Calculated properties

| Compound | Symmetry | Theory | Remark | E<sub>mix</sub> (ref. GaAlO<sub>3</sub> and YAlO<sub>3</sub>, both R32) [meV per atom] |
|---|---|---|---|---|
| YGaAl<sub>2</sub>O<sub>6</sub> | R3 | LDA | doubtful: it includes the strain energy of another functional's geometry | -21.45 |